{"formula": "Zr2PtSi2", "sg": "C2/m, No. 12", "xc": "DFT (r2SCAN)", "mean interband ε2 from 800 to 2500 nm": 31}
{"formula": "Sc3Ir2Ga", "sg": "P4/mmm, No. 123", "xc": "DFT (r2SCAN)", "mean interband ε2 from 800 to 2500 nm": 39}
{"formula": "YScB4", "sg": "P6/mmm, No. 191", "xc": "DFT (r2SCAN)", "mean interband ε2 from 800 to 2500 nm": 3.3}
{"formula": "Ta3CrB8", "sg": "P6/mmm, No. 191", "xc": "DFT (r2SCAN)", "mean interband ε2 from 800 to 2500 nm": 63}
{"formula": "Nb3C2", "sg": "P-3m1, No. 164", "xc": "DFT (r2SCAN)", "mean interband ε2 from 800 to 2500 nm": 44}
{"formula": "Ta2Be17", "sg": "R-3m, No. 166", "xc": "DFT (r2SCAN)", "mean interband ε2 from 800 to 2500 nm": 32}
{"formula": "GdRuSi", "sg": "P4/nmm", "xc": "DFT (r2SCAN)", "mean interband ε2 from 800 to 2500 nm": 23}
{"formula": "Ti3InC2", "sg": "P63/mmc", "xc": "DFT (r2SCAN)", "mean interband ε2 from 800 to 2500 nm": 24}
{"formula": "Nb12InSb3", "sg": "Pmmm, No. 47", "xc": "DFT (r2SCAN)", "mean interband ε2 from 800 to 2500 nm": 48}
{"formula": "YPt3", "sg": "P63/mmc", "xc": "DFT (r2SCAN)", "mean interband ε2 from 800 to 2500 nm": 31}
{"formula": "TcBe8Al3", "sg": "P3m1, No. 156", "xc": "DFT (r2SCAN)", "mean interband ε2 from 800 to 2500 nm": 41}
{"formula": "Sc2AuSi2", "sg": "C2/m, No. 12", "xc": "DFT (r2SCAN)", "mean interband ε2 from 800 to 2500 nm": 28}